Simulation summary

compound, symmetry, case, functional, remark, substitution energy [eV]
hafnium titanium nitride HfTi2N3, No. 164, "substitutional Cl on the N site (next to 6 Ti), 1/12 substitution", PBEsol, -, 3.37
rhenium molybdenum oxide Re3MoO12, No. 123, "substitutional Cl on the O site (site 4 of 4), 1/24 substitution", PBEsol, doubtful: the cell isn't fully relaxed, 2.55
potassium indium telluride KInTe2, No. 140, "substitutional Zn on the In site, 1/8 substitution", r2SCAN, doubtful: it includes the strain energy of another functional's geometry, 1.18
ordered GaP0.4As0.6, No. 160, "substitutional Bi on the As site (site 2 of 3), 1/12 substitution", SevenNet-0 (machine-learned potential), -, 1.14
AgAlS2, P3m1, "Sc substituting for Al, 1 in 9", SevenNet-0 (machine-learned potential), -, -2.13
cesium lithium chloride CsLi2Cl3, No. 63, "substitutional Zn on the Li site, 1/8 substitution", PBEsol, -, 3.57
ruthenium cobalt nickel silicide RuCoNi2Si8, No. 10, "substitutional Al on the Ni site (site 2 of 2), 1/4 substitution", LDA, doubtful: it includes the strain energy of another functional's geometry, 2.64
titanium tungsten germanide Ti9WGe6, No. 38, "substitutional Sb on the Ge site (site 2 of 4), 1/12 substitution", PBE, -, 0.95
yttrium cobalt germanide YCo2Ge2, No. 139, "substitutional Ni on the Co site, 1/10 substitution", PET-OMat-S (machine-learned potential), -, -0.07
Ti4GeC3, P-43m, "Sb substituting for Ge, 1 in 4", PET-OMAD-S+D3(BJ) (machine-learned potential), -, -0.11
ordered Si0.5Ge0.5, No. 44, "substitutional S on the Ge site, 1/16 substitution", PBEsol, -, 0.42
Ga2NP, No. 160, "substitutional O on the N site, 1/7 substitution", MACE-MPA-0 (machine-learned potential), -, -2.47
Hf3CN2, No. 164, "substitutional O on the N site, 1/8 substitution", MACE-MPA-0 (machine-learned potential), -, -1.49
ordered HfTa1.5Nb0.5N3, No. 187, "substitutional Ti on the Nb site, 1/4 substitution", r2SCAN, doubtful: it includes the strain energy of another functional's geometry, -1.01
Ge3Si3N8, Pm, "Sn substituting for Si (site 2 of 3), 1 in 6", PBE, doubtful: it includes the strain energy of another functional's geometry, 4.10
GeSb2Se2Te2, R3m, "Cd substituting for Sb (next to 6 Se), 1 in 8", rVV10, -, -0.43